## ZnCdTe2 in P-4m2
DFT (PBEsol) results
E$_{mix}$ (ref. ZnTe and CdTe, both F-43m): 10.80 meV atom⁻¹